Q: What does r2SCAN on r2SCAN+rVV10 geometries give for intact adsorbed pyridine on fluorine-terminated silicon (111) with one fluorine atom on each outermost silicon atom (coverage 0.87 per nm²) (remark: an idealized termination)?
A: The adsorbate-induced VL shift vs. the surface before adsorption is -1.96 eV.

Q: What does r2SCAN meta-GGA give for an Mo atom inserted into amorphous Al<sub>3</sub>O<sub>3</sub>N (charge +1, mean over cells' lowest sites) (remark: a learned potential made the glass)?
A: The net atomic charge of Mo from Bader analysis is 0.73 e and the N↑ − N↓ is 3 μB.

Q: What does DFT-LDA give for (Zn, W)-codoped GaN in the rocksalt structure (25% and 8.33% of cation sites, respectively) (stress-free, one quasi-random Ga32Zn12W4N48 cell) (remark: the same calculation in r2SCAN+rVV10 missed its lab check)?
A: The energy above the wurtzite phase is 601.4 meV per formula unit.

Q: What does rev-vdW-DF2 give for 4L GaS (AbbA BccB CaaC AccA stacking) (sites lettered from the bottom, anions in capitals) (remark: not checked against measurements)?
A: The VBM relative to the vacuum level above is -5.935 eV and the conduction band minimum relative to the top vacuum level is -4.184 eV.

Task: estimate the r2SCAN ΔSCF on r2SCAN+rVV10 geometries result for a surface Hf atom (bonded to 4 F and 4 O; 2.2 Å below the adsorbate-free surface's top heavy atom; one of 2 alike) beside reacted SF4 (split into F3S (with no bond to the surface) and F (on Hf)) on fluorinated monoclinic HfO2(-111), with 18.3 F per nm² (coverage 0.76 per nm²) (remark: its lab check passed, but had no case like this; the surface is metastable, as it has a lower form; its calibration, in a metal, may not carry over; other products may be lower; less sure for a transition metal in a compound).
Answer: Hf 4f7/2 BE (vs. E<sub>vac</sub> of the adsorbate-free surface, one-point calibration to experiment) 24.78 eV

Task: estimate the r2SCAN meta-GGA result for In [I4/mmm] (body-centred tetragonal structure, in shear on (011) along [100], other stresses relaxed) (remark: this method missed its lab check; in r2SCAN the structure is unstable, or nearly so, even before it's strained; so low a stress is rough, and there may be a later peak; the functionals may not fail in the same way; earlier instabilities weren't tested; the crystal gives way abruptly).
Answer: τ<sub>ideal</sub> (true shear stress, first peak) 0.29 GPa

Q: What does r2SCAN meta-GGA give for wurtzite-structure GaN containing 16.7 at.% calcium and 8.33 at.% niobium relative to total cations (stress-free, one quasi-random Ga36Ca8Nb4N48 cell, uniform polarization reversal through the layered hexagonal structure) (remark: the same calculation in r2SCAN+rVV10 missed its lab check; real films switch at far lower fields)?
A: The E<sub>c</sub>,int from the path's maximum slope, forward direction is 34.4 MV/cm and the theoretical intrinsic coercivity from the steepest slope of the polarization-reversal path, backward is 31.6 MV/cm.

Task: estimate the harmonic transition-state theory on r2SCAN+rVV10//rev-vdW-DF2 result for the reaction Ti(N(CH3)2)Cl2* → TiCl2* + N(CH3)2* on Si-terminated C49-TiSi2(021) (axes a < c < b) (remark: the same calculation in rev-vdW-DF2 missed its lab check on barriers).
Answer: base-10 logarithm of the forward reaction rate constant in s⁻¹ at 200 °C 10.1, base-10 logarithm of the forward reaction rate constant in s⁻¹ at 300 °C 10.5, base-10 logarithm of the forward reaction rate constant in s⁻¹ at 400 °C 10.8 and log10 of the reverse reaction rate per site in s⁻¹ at unit coverages and 300 °C 7.2

Q: What does HSE06 ΔSCF on r2SCAN+rVV10 geometries give for a Si atom (in Cl3Si; bonded to 3 Cl, and to C of the surface) of reacted SiCl4 (split into Cl3Si (on C and Si) and Cl (on Si)) on clean (11-20) surface of the 4H polytype of SiC (coverage 0.93 per nm²) (remark: not checked against measurements; other products may be lower; less sure, as electrons probably drifted into a level that the hole pulls down)?
A: The Si 2p3/2 core-level shift with respect to Si bound to 4 Cl atoms in gaseous SiCl<sub>4</sub> is -1.52 eV.

Q: What does HISS give for an interstitial ruthenium atom in GaAs (net spin 1 μB at charge +1 and 2 μB at charge 0) (remark: such values missed their lab check)?
A: The vertical photoluminescence energy for electron capture at charge +1 is 0.84 eV, the vertical absorption energy for exciting an electron from the defect at charge 0 to the conduction band is 1.23 eV, the E<sub>em</sub> for hole capture at q = 0 (vertical, if radiative) is 0.49 eV and the vertical excitation energy from the VBM to the defect level, initial charge state +1 is 0.88 eV.

Task: estimate the r2SCAN meta-GGA result for vacancy-assisted nickel migration in Al<sub>3</sub>Ru<sub>2</sub> [I4/mmm, no. 139] (on Ru's site, paired with a vacancy of Ru) (remark: not checked against measurements).
Answer: vacancy–solute binding energy, positive for attraction 0.23 eV

Task: estimate the r2SCAN meta-GGA result for magnesium hopping between interstitial positions in Ta<sub>4</sub>N<sub>3</sub> [I4/mmm, no. 139] (vacancy-ordered rock-salt structure) (remark: not checked against measurements; the ideal crystal is unstable in this method).
Answer: in-plane migration barrier, (001) plane 2.47 eV, upper-bound activation energy for migration in three dimensions 3.03 eV and highest saddle-point energy along the Mg diffusion path relative to bulk Mg 10.41 eV

Q: What does TASK give for a vacant In site near the interface of Al<sub>2</sub>O<sub>3</sub> with In-terminated InP(001) (1.2 Å into the InP from interface 1, the upper cation-terminated (001) face of InP against Al2O3, at a site bonded to 2 O + 2 P) (remark: one site in one model; a metastable level in HSE06; the same calculation in HSE06 missed its lab check)?
A: The defect transition level (-1/-2) above E<sub>V</sub> of InP is 1.56 eV and the defect transition level (-2/-3) above E<sub>V</sub> of InP is 1.51 eV.

Q: What does DD-PBE0 on HSE06 geometries give for selenium at the oxygen position in monoclinic ZrO<sub>2</sub> [P2<sub>1</sub>/c, no. 14] (charge +1, spin 1/2, on the O site with 3 Zr at a mean 2.09 Å, about C1 symmetry, nucleus: O with 3 Zr at 2.06 to 2.27 Å, 2.42 Å from the atom with the most spin) (remark: this charge is never the stable one)?
A: The isotropic ¹⁷O HFCC is -45.0 MHz, the uniaxial hyperfine constant b of the oxygen-17 nucleus (A∥ = a + 2b) is -36.5 MHz, the e²qQ/h for ¹⁷O is -2.18 MHz and the N↑ − N↓ in the atom's Voronoi cell is 0.221 electrons.

Task: estimate the transition-state theory on r2SCAN+rVV10 result for the reaction AsH3(g) → AsH2* + H* (dissociative adsorption; AsH2 goes to the Ga atom and H to the As atom) at two bonded surface atoms (bare Ga and bare As) on unpassivated clean In<sub>0.5</sub>Ga<sub>0.5</sub>As(110) surface (1.46 nm² cell) (remark: this method missed its lab check on barriers; one random arrangement of the alloy).
Answer: log10 r (r in s⁻¹ per free site), from the gas phase at 1 Torr and 400 °C -1.2, log10 r (r in s⁻¹ per free site), from the gas phase at 1 Torr and 550 °C -0.4, log10 r (r in s⁻¹ per free site), from the gas phase at 1 Torr and 700 °C 0.2, log₁₀ of the first-order rate constant for reaction from the adsorbed state, in s⁻¹, at 400 °C 4.7, log₁₀ of the first-order rate constant for reaction from the adsorbed state, in s⁻¹, at 550 °C 6.1 and log₁₀ of the first-order rate constant for reaction from the adsorbed state, in s⁻¹, at 700 °C 7.1

Task: estimate the PBEsol on r2SCAN geometries result for an O vacancy (2.1 Å into the orthorhombic Hf0.5Zr0.5O2 from the electrode's outer plane that the polarization points towards; nearest its centre are O at 1.8 Å, Zr at 2.2 Å and Zr at 2.3 Å) in a stack of orthorhombic Hf0.5Zr0.5O2 between W(001) electrodes with 6.0 more O per nm² (remark: atoms' shifts narrowly missed their lab check; one small model of the interface; the stack has a lower, rebuilt form).
Answer: initial-state shift in the 4f binding energy of one tungsten atom caused by the defect centered 3.4 Å away 0.16 eV, initial-state shift in the 4f binding energy of one hafnium atom caused by the defect centered 3.4 Å away 0.20 eV, initial-state contribution to the defect-induced O 1s binding-energy shift ΔE<sub>B</sub> of an individual atom 3.6 Å from the defect center (algebraically lower of 2 distinct shifts at that distance) 0.11 eV, defect-induced O 1s XPS binding energy shift in the initial-state approximation for the one atom of the higher-valued of 2 types located 3.6 Å from the center of the defect 0.18 eV and initial-state shift in the 3d binding energy of one zirconium atom caused by the defect centered 3.7 Å away 0.13 eV